Computed values

According to r2SCAN+D4, triclinic BC20BrF14 (space group P-1) has a shear modulus of 4 GPa and a Young's modulus of 10 GPa. According to r2SCAN meta-GGA, monoclinic ordered Sn0.5Ge0.5Te (space group P2/m) has a density of 5.62 g/cm³, an energy above competing phases of 12 meV/atom and a cohesive energy of 3.07 eV/atom. At the HSE06 hybrid DFT level, KCaSiH3Br2 (space group Pna21) shows an energy of formation of -0.94 eV/atom. According to r2SCAN meta-GGA, the (110) surface of Pb3MoO6 (space group Cmc21) has a surface energy of 0.13 J/m2. According to HSE06 hybrid DFT, Cs2TlSbTe3 (space group P213) has an energy of formation of -0.72 eV/atom. According to r2SCAN meta-GGA, monoclinic ordered Na1.5Li0.5Mg2AlP3O12 (space group C2) has a static permittivity of 13.8. According to r2SCAN+rVV10, InBP2 (space group I-42d) has a bulk modulus of 108 GPa. According to strained cells' stresses (r2SCAN+rVV10), Au3AsS3 (space group P-3m1) has a longitudinal modulus, as AMSET was given it of 23 GPa. At the r2SCAN meta-GGA level, rhombohedral aluminium oxide (space group R-3) shows a bulk modulus of 236 GPa. When Al2O3 (corundum, R-3c) is measured, the bulk modulus is 250 GPa. According to G₀W₀@r2SCAN, hexagonal AgHg3 (space group P-6m2) has a lifetime of electrons at 2 eV by G0W0 of 14.7 fs, an inelastic mean free path of electrons at 2 eV by G0W0 of 18.5 nm, an inelastic mean free path of electrons at 5 eV by G0W0 of 3.8 nm, a lifetime of holes at 2 eV by G0W0 of 11.0 fs and an inelastic mean free path of holes at 2 eV by G0W0 of 11.0 nm. At the PBE0 level, pseudowollastonite (calcium metasilicate) (space group C2/c) shows a net moment of 0.00 μB/atom. According to HSE06+D3, SeO2 (space group P42/mbc) (window: 700 1400) has a strongest Raman line between 700 and 1400 cm⁻¹ in HSE06 of 907 cm⁻¹, a scattering efficiency of the strongest Raman line between 700 and 1400 cm⁻¹ in HSE06 of 532.6 10⁻⁹ per cm and steradian, a scattering efficiency of all the Raman lines between 700 and 1400 cm⁻¹, longitudinal ones aside, in HSE06 of 697.3 10⁻⁹ per cm and steradian, a share of the strongest Raman line between 700 and 1400 cm⁻¹ in the spectrum's area, in HSE06 of 26 % and a highest vibration at Γ, without the longitudinal shift, in HSE06 of 973 cm⁻¹. At the r2SCAN, with independent particles level, hexagonal Re6CN (space group P-6m2) shows a film's extinction coefficient k at 365 nm of 3.01 and a film's refractive index n at 365 nm of 2.94. At the r2SCAN+rVV10 with the gap of HSE06, with independent particles level, AgNbMo2Te6 (space group P63/mcm) shows a film's extinction coefficient k at 365 nm of 1.76 and a film's refractive index n at 365 nm of 3.61. According to HSE06 with spin-orbit coupling, CdI2-type silicon disulfide has a computed band gap of 2.22 eV. According to r2SCAN+rVV10, tetragonal CdIn2GeN4 (space group I-42m) has a shear modulus of 62 GPa and a Young's modulus of 165 GPa. At the r2SCANh, of the electrons alone, at long wavelengths level, rhombohedral LiGaTi2O6 (space group R3) shows a birefringence of 0.223 and a refractive index of 2.151. According to r2SCAN, from the optical spectrum, monoclinic Ca2YC6 (space group C2/m) has a plasma energy of the free electrons of 3.61 eV. According to r2SCAN meta-GGA, rhombohedral Ti3C2Cl2 (space group R-3m) has a volume of 14.3 Å³/atom. According to r2SCAN meta-GGA, the (100) surface of CaZnAlSbO6 (space group P42/n) has a surface energy of 1.54 J/m2. According to r2SCAN+U, Cs4KBaNi6O12 (space group P-1) has a density of 5.02 g/cm³. According to HSEsol, orthorhombic Zr5Pt2Au3In3Sn2 (space group Imm2) has a computed band gap of 0.88 eV. According to r2SCAN meta-GGA, monoclinic ordered RbIn0.5Al0.5Sn2 (space group P2_1) has an energy of formation of -0.19 eV/atom. According to AMSET without the carriers' screening of phonons (r2SCAN's bands fitted to HSE06's, with spin-orbit coupling), monoclinic ordered Hg0.25Zn0.75Sb2 (space group P2_1) (temperature: 600, bands: hse06, carriers: electrons, doping: 19) has a rate at which polar phonons scatter electrons in the pure crystal at 600 K of 17.6 per ps and a Seebeck coefficient with 10¹⁹ electrons per cm³ at 600 K by AMSET of -350 μV/K.